Computed values

an isolated slab with 8 metal-atom layers built from bulk non-polar Pbcn ZrO$_{2}$ in the (010) orientation (indexed on a 5.0 × 5.6 × 5.2 Å cell, bare) was studied in r2SCAN+rVV10 (remark: the same calculation in HSE06 missed its lab check; the Pbcn crystal isn't quite a minimum; it may have no barrier to the lower form; only metastable; the k-mesh can miss a band edge), where its ionisation energy (from the bulk band edge, mean of both faces) equals 5.16 eV.
a free-standing (10-10) film of 6 cation layers cut from wurtzite (P63mc) GaN (2×1 cell, bare, doped with 1 In for Ga per 33 Å² cell, dopants in the middle layers) was studied in one-shot HSE06 on r2SCAN+rVV10 orbitals and geometries (remark: not checked against measurements; the k-mesh can miss a band edge), where its ionisation energy (face with the higher vacuum level) equals 6.49 eV, its ionisation energy (face with the lower vacuum level) equals 6.39 eV, its electron affinity (face with the higher vacuum level) equals 3.74 eV, its electron affinity (face with the lower vacuum level) equals 3.64 eV and its calculated band gap (counting any surface states) equals 2.8 eV.
Within r2SCAN+rVV10, a free-standing (01-12) film of 8 cation layers cut from α (corundum, R-3c) Al2O3 (indexed on a 4.8 × 4.8 × 13.0 Å cell, with 1 × (O replaced by 2 Cl) on each face per 24 Å² cell) (remark: the same calculation in HSE06 missed its lab check; the k-mesh can miss a band edge) is found to have an ionisation energy (from the bulk band edge, mean of both faces) of 9.11 eV.
Within r2SCAN+rVV10, a free-standing (001) film of 6 cation layers cut from monoclinic (P21/c) Hf0.5Zr0.5O2 (Hf and Zr in alternate planes, 2×1 cell, bare, doped with 1 Ce for Hf per 53 Å² cell, dopants in the outermost cation layer at the face with the lower vacuum level before doping) (remark: not checked against measurements; the k-mesh can miss a band edge) is found to have an ionisation energy (face with the higher vacuum level before doping) of 8.11 eV, an ionisation energy (face with the lower vacuum level before doping) of 7.00 eV, an electron affinity (face with the higher vacuum level before doping) of 6.18 eV, an electron affinity (face with the lower vacuum level before doping) of 5.08 eV and a calculated band gap (counting any surface states) of 1.9 eV.
a freestanding (110)-oriented rutile SnO$_{2}$ (P42/mnm) film 6 cation layers thick (2×1 cell, bare, doped with 1 Zn for Sn and 1 O vacancy per 43 Å² cell, dopants in the second cation layer) was studied in r2SCAN+rVV10 (remark: not checked against measurements; the k-mesh can miss a band edge), where its ionisation energy (face near the dopants) equals 7.69 eV, its ionisation energy (far face) equals 7.76 eV, its electron affinity (face near the dopants) equals 6.54 eV, its electron affinity (far face) equals 6.60 eV and its calculated band gap (counting any surface states) equals 1.2 eV.
a free-standing (001) film of 6 cation layers cut from monoclinic (P21/c) ZrO2 (2×1 cell, bare, doped with 2 Dy for Zr and 1 O vacancy per 54 Å² cell, dopants in the second cation layer) was studied in r2SCAN+rVV10 (remark: not checked against measurements; includes a lasting rearrangement of the host; the k-mesh can miss a band edge; 4f levels left out), where its ionisation energy (face near the dopants) equals 7.54 eV, its ionisation energy (far face) equals 8.11 eV, its electron affinity (face near the dopants) equals 3.32 eV, its electron affinity (far face) equals 3.89 eV and its calculated band gap (counting any surface states) equals 4.2 eV.
a (100)-cut slab of B1-MgO (Fm-3m) with 7 cationic layers and vacuum on both sides (3×3 cell, bare, doped with 1 Zn for Mg per 79 Å² cell, dopants in the middle layers) was studied in r2SCAN+rVV10 (remark: not checked against measurements; the k-mesh can miss a band edge), where its ionisation energy (mean of both faces) equals 5.33 eV, its electron affinity (mean of both faces) equals 1.21 eV and its calculated band gap (counting any surface states) equals 4.1 eV.
a free-standing (001) slab of tetragonal (P42/nmc) HfO$_{2}$ with 6 cation layers (indexed on a 3.6 × 3.6 × 5.2 Å cell, with 1 NH3 taken up on each face per 25 Å² cell) was studied in r2SCAN+rVV10 (remark: not checked against measurements; the film left that phase as it relaxed, and what it became depends on the search; sensitive to the arrangement of H; the k-mesh can miss a band edge), where its ionisation energy (mean of both faces) equals 5.29 eV.
Within r2SCAN+rVV10, an isolated slab with 6 metal-atom layers built from bulk antipolar Pbca Hf$_{0.5}$Zr$_{0.5}$O$_{2}$ in the (001) orientation (indexed on a 10.0 × 5.2 × 5.1 Å cell, Hf and Zr in alternate planes, with 2 HF taken up on each face per 53 Å² cell) (remark: not checked against measurements; sensitive to the arrangement of H; the k-mesh can miss a band edge) is found to have an ionisation energy (mean of both faces) of 7.31 eV, an electron affinity (mean of both faces) of 2.65 eV and a calculated band gap (counting any surface states) of 4.7 eV.
Within one-shot HSE06 on r2SCAN+rVV10 orbitals and geometries, a slab model of the monoclinic ZrO$_{2}$ ($\bar{1}$11) surface (P21/c, free-standing, 6 cation layers) (with 2 H2O taken up on each face, doped with 2 Gd for Zr and 1 O vacancy per 44 Å² cell, dopants in the second cation layer) (remark: not checked against measurements; sensitive to the arrangement of H; the k-mesh can miss a band edge; 4f levels left out) is found to have an ionisation energy (face near the dopants) of 6.96 eV, an ionisation energy (far face) of 7.35 eV, an electron affinity (face near the dopants) of 1.51 eV, an electron affinity (far face) of 1.90 eV and a calculated band gap (counting any surface states) of 5.4 eV.
Within one-shot HSE06 on r2SCAN+rVV10 orbitals and geometries, an isolated slab with 6 metal-atom layers built from bulk antipolar Pbca HfO$_{2}$ in the (001) orientation (indexed on a 10.0 × 5.2 × 5.0 Å cell, bare, doped with 1 La for Hf and 1 interstitial H per 52 Å² cell, dopants in the second cation layer) (remark: not checked against measurements; includes a move of the H to the surface; the k-mesh can miss a band edge) is found to have an ionisation energy (face near the dopants) of 6.85 eV, an ionisation energy (far face) of 7.84 eV, an electron affinity (face near the dopants) of 1.60 eV, an electron affinity (far face) of 2.59 eV and a calculated band gap (counting any surface states) of 5.2 eV.